Mg3ZnO4 (space group C2/c), neutral O vacancy (next to 4 Mg and 2 Zn), 32-atom cell; DSH; calculated widest gap near the Fermi level: 4.601 eV; calculated gap between filled and empty levels: 4.601 eV
K2PdS2 (space group Cmc21); TASK; calculated widest gap near the Fermi level: 1.657 eV; calculated gap between filled and empty levels: 1.657 eV
PbFCl-type CaHCl (space group P4/nmm), neutral Ca vacancy, 48-atom cell; vdW-DF2; calculated widest gap near the Fermi level: 3.627 eV; calculated gap between filled and empty levels: 0.000 eV
ordered Mg$_{0.125}$Cd$_{0.875}$Te (space group No. 121), In dopant on a Cd site (site 3 of 3), substituted fraction x = 1/14; WC; calculated widest gap near the Fermi level: 0.613 eV; calculated gap between filled and empty levels: 0.000 eV